DFT results

When Fe5 Ni4 Si3 [Imm2, orthorhombic] (Imm2 order with 83% unlike pairs) is calculated with r2SCAN (remark: doubtful: it includes the strain energy of another functional's geometry), the energy relative to the Imm2 order with 67% unlike pairs is 165.4 meV/atom. We ran LDA on Bi1 In1 Sb2 Te6 [C2, monoclinic] (C2 order with 54% unlike pairs) (remark: doubtful: it includes the strain energy of another functional's geometry) and found that its energy relative to the Imm2 order with 67% unlike pairs is -1.350 meV/atom.